Crystal	Case	Functional	Remark	Static dielectric constant in the c-plane, strain-clamped	c-axis static dielectric constant, strain-clamped
ZnO (wurtzite), Mg content 16.7% of cation sites	(0001) film, εxx = εyy = +1%, single SQS cell (Zn₄₀Mg₈O₄₈)	DFT-r2SCAN	not checked against measurements	8.17	9.19
wurtzite AlN with Ti on 2.08% of the cation sites and C on 2.08% of the anion sites	zero external stress, random alloy modelled by one Al₄₇TiCN₄₇ SQS	DFT-r2SCAN	-	7.94	9.61
wurtzite GaN co-doped with Ca (16.7% of cation sites) and Si (16.7% of cation sites)	zero external stress, random alloy modelled by one Ga₃₂Ca₈Si₈N₄₈ SQS	DFT-r2SCAN	not checked against measurements	10.79	12.23
wurtzite GaN co-doped with Li (12.5% of cation sites) and Hf (25% of cation sites)	zero external stress, random alloy modelled by one Ga₃₀Hf₁₂Li₆N₄₈ SQS	DFT (LDA)	not checked against measurements	10.97	18.33
wurtzite Al0.75Sc0.25N with Gd on 2.08% of the cation sites	stress-free, one quasi-random Al35Sc12GdN48 cell	DFT-r2SCAN	-	9.29	12.23
wurtzite GaN co-doped with Li (12.5% of cation sites) and Ta (12.5% of cation sites)	zero external stress, random alloy modelled by one Ga₃₆Li₆Ta₆N₄₈ SQS	DFT-PBEsol	not checked against measurements; the gap is narrow, which makes responses unsure	12.47	23.38
wurtzite-phase AlN in which 12.5% of the cations are replaced by magnesium and 12.5% by zirconium, with every second basal cation layer left undoped	variable-cell relaxation to zero stress, Al₃₆Mg₆Zr₆N₄₈ supercell	DFT-r2SCAN	-	9.19	10.93
wurtzite GaN with zirconium substituted on 12.5% of cation sites and a compensating cation-vacancy concentration of 4.17% of cation sites	zero external stress, random alloy modelled by one Ga₄₀Zr₆N₄₈ SQS	DFT (LDA)	not checked against measurements	10.71	15.18